Relaxed structures from a DFT study of cleavage through a sheet of interstitial O in the (10-10) plane of TaN (P-6m2); WC-type structure, 2.95 O per nm² or 1 per 4 primitive cells of the plane, neutral cell, cut between atomic planes 1.70 Å apart, with N outermost on one side and Ta on the other

They can include metastable forms, forms that only their symmetry keeps from distorting, and reference structures, such as a clean host or a free molecule. Many lattices were held, and may come from another functional. Learned potentials proposed many of the starting structures, and made any amorphous part.

A slab (20 N, 1 O and 20 Ta atoms), relaxed in r2SCAN with the first 8 atoms held:
41
Lattice="0 -5.8717 0 5.7692 -2.9358 0 0 0 23.5" pbc="T T F"
Ta 0.002 -4.405 11.335
Ta 2.887 -4.405 11.335
Ta 0.002 -1.469 11.335
Ta 2.887 -1.469 11.335
N 1.444 -5.873 12.183
N 4.329 -5.873 12.183
N 1.444 -2.937 12.183
N 4.329 -2.937 12.183
N 2.887 -5.873 5.955
N 0.002 -2.937 5.955
N 2.887 -2.937 5.955
N 0.002 -0.001 5.955
Ta 4.329 -7.34 6.432
Ta 1.444 -4.405 6.432
Ta 4.329 -4.405 6.431
Ta 1.444 -1.469 6.431
Ta 2.887 -5.873 8.778
Ta 0.002 -2.936 8.777
Ta 2.887 -2.937 8.778
Ta 0.002 -0.002 8.777
N 4.331 -7.34 9.654
N 1.442 -4.405 9.654
N 4.33 -4.405 9.653
N 1.443 -1.469 9.653
Ta 2.887 -5.873 13.866
Ta 0.002 -2.902 13.901
Ta 2.887 -2.937 13.866
Ta 0.002 -0.035 13.901
N 4.273 -4.405 14.627
N 1.5 -1.469 14.627
N 4.371 -7.34 14.758
N 1.403 -4.405 14.758
Ta 2.937 -4.405 16.447
Ta 2.836 -1.469 16.447
Ta 0.002 -4.405 16.583
N 1.449 -5.851 17.137
N 4.324 -5.894 17.137
N 1.449 -2.958 17.137
N 4.324 -2.915 17.137
Ta 0.002 -1.469 17.71
O 0.002 -1.469 19.428

A slab (20 N, 1 O and 20 Ta atoms), relaxed in r2SCAN with the first 8 atoms held:
41
Lattice="0 -5.8717 0 5.7692 -2.9358 0 0 0 23.5" pbc="T T F"
Ta 5.768 -7.34 11.335
Ta 2.884 -4.404 11.335
Ta 5.768 -4.404 11.335
Ta 2.884 -1.469 11.335
N 1.441 -5.872 12.183
N 4.326 -5.872 12.183
N 1.441 -2.937 12.183
N 4.326 -2.937 12.183
O 1.441 -1.444 3.878
Ta 1.441 -1.465 5.603
N 0.004 -5.867 6.128
N 2.878 -5.867 6.128
N 5.768 -5.875 6.106
N 2.884 -2.94 6.106
Ta 4.311 -7.34 6.511
Ta 1.441 -4.399 6.491
Ta 4.341 -4.404 6.511
Ta 5.756 -8.797 8.759
Ta 2.896 -5.861 8.759
Ta 5.758 -5.882 8.764
Ta 2.894 -2.947 8.764
N 1.441 -1.468 9.572
N 4.355 -7.341 9.685
N 1.441 -4.405 9.688
N 4.297 -4.405 9.685
Ta 2.884 -5.873 13.886
Ta 5.768 -5.872 13.886
Ta 2.884 -2.936 13.886
Ta 5.768 -2.938 13.886
N 4.327 -7.341 14.73
N 1.441 -4.405 14.729
N 4.325 -4.405 14.73
N 1.441 -1.469 14.733
Ta 5.768 -7.341 16.489
Ta 2.884 -4.405 16.489
Ta 0 -1.469 16.489
Ta 2.883 -1.469 16.489
N 1.441 -5.873 17.084
N 4.326 -5.873 17.084
N 1.441 -2.937 17.084
N 4.326 -2.937 17.084

A periodic cell of the crystal with a sheet of the guest (20 N, 1 O and 20 Ta atoms), relaxed in r2SCAN with its height free:
41
Lattice="0 -5.8717 0 5.7692 -2.9358 0 0 -1.4679 12.9127" pbc="T T T"
Ta 2.89 -7.359 0.838
Ta 2.889 -4.423 0.838
Ta 0.005 -4.514 0.959
Ta 0.005 -1.397 0.959
N 1.461 -5.892 1.746
N 4.317 -2.956 1.746
N 4.266 -5.892 1.814
N 1.512 -2.957 1.814
Ta 0.005 -5.892 3.489
Ta 2.886 -5.892 3.452
Ta 0.005 -2.957 3.456
Ta 2.893 -2.956 3.452
N 4.33 -7.356 4.311
N 1.449 -4.42 4.311
N 4.33 -4.428 4.311
N 1.449 -1.492 4.311
Ta 2.89 -7.36 6.009
Ta 0.005 -4.422 6.011
Ta 2.889 -4.424 6.009
Ta 0.005 -1.49 6.01
N 4.33 -8.83 6.855
N 1.449 -5.894 6.855
N 4.331 -5.89 6.855
N 1.448 -2.954 6.855
Ta 0.005 -5.903 8.549
Ta 2.89 -5.892 8.557
Ta 2.889 -2.956 8.557
Ta 0.005 -2.945 8.55
N 1.447 -7.36 9.42
N 4.328 -7.36 9.388
N 1.45 -4.424 9.388
N 4.332 -4.424 9.42
Ta 0.005 -4.424 10.987
Ta 2.911 -7.36 11.137
Ta 2.867 -4.424 11.137
Ta 0.005 -1.489 11.155
N 4.26 -8.914 11.958
N 1.519 -5.979 11.958
N 4.259 -5.806 11.958
N 1.52 -2.871 11.958
O 0.005 -4.424 12.856
